First-principles data

Q: What does r2SCAN meta-GGA give for the (100) surface of CaAl2O4 (Pna21) (remark: perhaps lowered by a distortion)?
A: The surface energy is 1.42 J m⁻².

Task: estimate the r²SCAN+rVV10 result for a (110) slab of zinc cyanamide (ZnCN₂) (I4̄2d, no. 122).
Answer: electron affinity χ from a semilocal functional 3.10 eV and ionisation energy I at the semilocal level 6.90 eV

Task: estimate the r2SCAN meta-GGA result for Au₃Pd₅ (Cmmm, no. 65).
Answer: G-modulus 42 GPa and Young's modulus (Y) 117 GPa

Task: estimate the r2SCAN meta-GGA result for HgZn15Si8O40 (P1).
Answer: formation energy from the elements -1.82 eV atom⁻¹

Q: What does HSE06 hybrid DFT give for BaCdO₂ (Pnma, no. 62)?
A: The min[E_CB2(k) − E_CB1(k)] for k near the CBM (HSE06, up to 5 eV) is 1.46 eV.

Q: What does r2SCAN meta-GGA give for Ba₄Mo₃O₁₀ (I4/mmm, no. 139)?
A: The formation energy from the elements is -2.67 eV atom⁻¹.

Q: What does r²SCAN+U give for ZrTi3O8 (Cmmm)?
A: The net magnetization is 0.00 μB/atom.

Task: estimate the r2SCAN meta-GGA result for the (010) surface of Mg2CdS3 (Fdd2).
Answer: ionization potential (IP) 6.61 eV

Q: What does r2SCAN meta-GGA give for Al₂B₂Cr₃ (Cmmm, no. 65)?
A: The G-modulus is 134 GPa and the Young's modulus (Y) is 314 GPa.

Q: What does the study of doping limits (r²SCAN, against HSE06's band edges) give for BeHg₃Se₄ (I4̄2m, no. 121)?
A: The n-type doping limit below the conduction band minimum is -0.45 eV, the p-type Fermi-level pinning energy above the valence-band maximum is -0.05 eV and the larger of the doping-limit offsets EC − E_lim(n) and E_lim(p) − EV is -0.05 eV.

Q: What does HSE06 hybrid DFT give for Au2Al2TeSe3 (C2)?
A: The theoretical band gap is 1.92 eV.

Q: What does r²SCAN+U give for AlF₅Mn (Cmcm, no. 63)?
A: The maximum on-site magnetic moment is 4.19 μB, the saturation magnetization is 0.00 T and the min(E_non-FM) − EFM is -1 meV per magnetic atom.
Measurements on AlF5Mn (phase not stated) find an ordered moment of 4.05 μB (for Mn, 1.2 K).

Q: What does the study of a defect in HSE06 (with r²SCAN's lattice and size correction) give for a H interstitial in silver metagermanate (Ag₂GeO₃) (P2₁2₁2₁, no. 19)?
A: The HSE06 ΔE_form(H_i, q = +1) at the top of the valence band with the chemical potential taken from H₂ gas is -0.81 eV.

Q: What does the study of doping limits (r²SCAN, against HSE06's band edges) give for TiSn4O10 (P-1)?
A: The n-type doping limit below the conduction band minimum is -0.74 eV.

Task: estimate the r2SCAN meta-GGA result for a Pt₇Si₂Sn(116) slab (I4/mmm, no. 139).
Answer: work function φ 5.18 eV

Task: estimate the r²SCAN+rVV10 result for Br₄MgRb₂ (I4/mmm, no. 139).
Answer: formation energy from the elements -1.88 eV atom⁻¹